First-principles data

compound & system & method & remark & Gibbs energy of the product complex relative to the separated reactants (25 °C) [kJ/mol] \\
\hline
splitting of the silicon model compound Si(OH)$_{3}$-SiH$_{2}$OH at the Si-Si bond by the F⁻ anion in water & 3 further explicit waters, etchant at 1 mol/L, associative path & r2SCAN-D4/SMD//B3LYP-D4 & this method missed its lab check & -123.5 \\
the aqueous cleavage of the Si-Si bond of Si(NH2)3-SiH3 (a cluster model of silicon-rich nitride) by HF & 3 further explicit waters, etchant at 1 mol/L, associative path & LC-ωPBE-D3(BJ)/SMD//B3LYP-D4 & this method missed its lab check & -146.5 \\